First-principles data

Task: estimate the r2SCAN result for Ba₂P (barium phosphide) [Fm-3m, no. 225] (remark: doubtful: two programs disagree under PBEsol).
Answer: e-ph coupling constant 0.324

Task: estimate the PET-OMat-S (machine-learned potential) result for W2Ru [Cmmm].
Answer: volume 15.5 Å^3/atom